DFT results

## amorphous InGaZnO4, Ga atom (bonded to 4 O; 3.30 Å from the defect) at an O vacancy holding two H (charge +2; as one H on metal and a hydroxyl; the missing O was bonded to 1 In, 1 Ga and 1 Zn; nearest metals Zn at 1.9 Å, Ga at 2.0 Å, In at 2.5 Å, Ga at 2.7 Å and Ga at 3.1 Å)
LAK on r2SCAN geometries results
remark: such values missed their lab check; a learned potential made the glass
quadrupole coupling C_Q of ⁷¹Ga: 13.8 MHz